Crystal	Symmetry	Case	Theory	Remark	Result	experiment
TaWS2Se2	P3m1	Sb substituting for S (next to 3 Ta), 1 in 8	PBE+D3(BJ)	-	density of states within about 0.4 eV of the Fermi level 0.359 states/eV per atom	-
LiTi3S6	P-3m1, No. 164	neutral Ti-on-Li antisite defect (TiLi), 40-atom cell	DFT (r2SCAN)	-	density of states within about 0.4 eV of the Fermi level 0.440 states/eV per atom	-
HfMoN2	P-6m2, No. 187	neutral Mo-on-Hf antisite defect (MoHf), 32-atom cell	DFT (PBEsol)	-	density of states within about 0.4 eV of the Fermi level 0.452 states/eV per atom	-
CuSe2	Pa-3, No. 205	-	DFT-LDA	-	density of states within about 0.4 eV of the Fermi level 0.564 states/eV per atom	-
ThRu2B2	Fddd, No. 70	Ru-site Fe (FeRu), 12.5% Fe	DFT (r2SCAN)	-	density of states within about 0.4 eV of the Fermi level 0.345 states/eV per atom	-
Ba2TiNbO6	P4/mmm, No. 123	-	DFT (PBE)	-	density of states within about 0.4 eV of the Fermi level 0.216 states/eV per atom	-
NbPt2Se6	P-3m1, No. 164	Pt-site Bi (BiPt), 25% Bi	GFN1-xTB (tight binding)	-	density of states within about 0.4 eV of the Fermi level 0.864 states/eV per atom	-
FeCoNi	Imm2, No. 44	-	DFT-LDA	doubtful	density of states within about 0.4 eV of the Fermi level 1.407 states/eV per atom	-
MnZn	Pm-3m, No. 221	-	DFT (PBEsol)	-	density of states within about 0.4 eV of the Fermi level 0.584 states/eV per atom; spin polarisation near the Fermi level -41.90 %; largest spin moment on one atom 2.767 μB	Mn0.50Zn0.50 (alloy, β1, CsCl type, Pm-3m): ordered moment = 3.4 μB (for Mn, canted, total Mn moment, neutron diffraction)
HfZrTiN3	C2, No. 5	-	vdW-DF-cx	-	density of states within about 0.4 eV of the Fermi level 0.378 states/eV per atom	-
TaNb3AsP3	Cm, No. 8	neutral P vacancy (VP) (site 3 of 3), 24-atom cell	r²SCAN+SOC	-	density of states within about 0.4 eV of the Fermi level 0.361 states/eV per atom	-
6R-CaSi2	R-3m	As substituting for Si (site 1 of 2), 1 in 16	DFT (PBEsol)	-	density of states within about 0.4 eV of the Fermi level 0.243 states/eV per atom	-
Pd	Fm-3m	Co substituting for Pd, 1 in 27	DFT (PBEsol)	doubtful	density of states within about 0.4 eV of the Fermi level 1.510 states/eV per atom; spin polarisation near the Fermi level -19.42 %; net spin moment of the cell 7.433 μB	-
Sn3Si5	R3m, No. 160	Sn-site Sb (SbSn) (site 1 of 3), under +1.6% of biaxial strain in the (0001) plane, 8.33% Sb	DFT (r2SCAN)	-	density of states within about 0.4 eV of the Fermi level 0.113 states/eV per atom	-
Mo2CuAl5	P4/mmm, No. 123	-	rSCAN	-	density of states within about 0.4 eV of the Fermi level 0.125 states/eV per atom	-
NiPd	P-3m1, No. 164	Pd-site Cu (CuPd) (next to 3 Ni and 9 Pd), 8.33% Cu	AM05	-	density of states within about 0.4 eV of the Fermi level 1.518 states/eV per atom; spin polarisation near the Fermi level -52.18 %; net spin moment of the cell 11.08 μB; largest spin moment on one atom 0.779 μB	-
NbC	I4/mmm, No. 139	C-site P (PC), under +1.6% of biaxial strain in the (001) plane, 1 in 16	vdW-DF-C09	-	density of states within about 0.4 eV of the Fermi level 0.349 states/eV per atom	-
L10 PdPt	P4/mmm	-	TPSS	doubtful	density of states within about 0.4 eV of the Fermi level 1.513 states/eV per atom	-
TaWS4	-	sheet	DFT (r2SCAN)	-	density of states within about 0.4 eV of the Fermi level 0.359 states/eV per atom	-
Al	Fm-3m, No. 225	-	MS2	doubtful	density of states within about 0.4 eV of the Fermi level 0.371 states/eV per atom	-
Pt4Bi7Sb	R3, No. 146	-	DFT (r2SCAN)	-	density of states within about 0.4 eV of the Fermi level 0.309 states/eV per atom; energy of mixing from PtBi2 and PtSb2 in the Pa-3 structure 5.411 meV/atom	-
CsCl-type ZrRu	-	neutral H in an interstitial position (H(i)), 32-atom cell	r²SCAN+D3(BJ)-ATM	-	density of states within about 0.4 eV of the Fermi level 0.333 states/eV per atom	-
Ti2InC MAX phase	-	-	DFT (PBE)	-	density of states within about 0.4 eV of the Fermi level 0.360 states/eV per atom	-
ReMn5Pt2	P4/mmm, No. 123	neutral Pt vacancy (VPt) (next to 12 Mn), 32-atom cell	DFT (r2SCAN)	-	density of states within about 0.4 eV of the Fermi level 0.762 states/eV per atom; spin polarisation near the Fermi level -7.61 %; net spin moment of the cell 30.3 μB; largest spin moment on one atom 3.807 μB	-